First-principles data

rev-vdW-DF2 gives COOH(ads) on CH$_2$CHCH$_2$-precovered Rh(111) with a CH$_2$CHCH$_2$ areal density of 3.0 × 10^14 cm⁻² (surface cell area 1.01 nm²) a shortest bond from adsorbate O to surface Rh of 2.19 Å, a shortest bond from adsorbate C to surface Rh of 1.96 Å, a longest O-C bond length within the adsorbate of 1.35 Å and a O-H bond length within the adsorbate of 0.98 Å.